RPBE ΔSCF on r²SCAN+rVV10 geometries run on bare Cu(111), surface Cu atom (bonded to 9 Cu, and to 2 Co of the adsorbate; level with the adsorbate-free surface's top heavy atom) beside intact adsorbed Co2(CO)8, coverage 1.14 per nm² (remark: its lab check passed, but had no case like this; at best metastable, as a reacted form is lower) finished: Cu 2p3/2 binding energy (referenced to the Fermi level, calibrated to one measured line) = 932.74 eV, copper 2p3/2 core-electron binding energy shift (ΔCEBE) from the same level in the substrate = -0.07 eV